Simulation summary

Q: What does PBEsol+DMFT give for CoSnCl5F (P1) (at 1 GPa)?
A: The largest lasting moment of a d shell in the paramagnet is 2.961 μB and the largest instantaneous moment of a d shell is 2.973 μB.

Q: What does PBEsol+DMFT give for TaRhPtZn (I$\bar{4}$m2, tetragonal)?
A: The largest lasting moment of a d shell in the paramagnet is 0.000 μB, the largest instantaneous moment of a d shell is 1.190 μB and the mass enhancement of the quasiparticles is 1.026.